Formula	Symmetry	Case	Theory	Result
hexagonal Ga₄Pt₆La	P-6m2	La_Ga× (9-fold site), 33-atom cell	DFT (r2SCAN)	mean outward relaxation of the nearest neighbours around the defect 0.243 Å; max. displacement of host atoms 0.577 Å
monoclinic YHOS(010) surface	P2₁/m	7.7 Å film	SCAN+rVV10	ionization energy 5.25 eV
LiNbO3-type zinc metastannate	R3c	Nb_Sn, 25% Nb	DFT (r2SCAN)	unit cell dimension a 5.273 Å; unit-cell parameter c 14.10 Å; relative change in volume per atom 0.673 %
tetragonal Cu₂YCa₂	P4/mbm	Mn_Cu, 1 in 12	DFT (PBEsol)	average DOS within approximately ±0.4 eV of the Fermi level 0.828 states/eV per atom; spin polarisation near the Fermi level -8.76 %; largest atomic spin magnetic moment 3.383 μ_B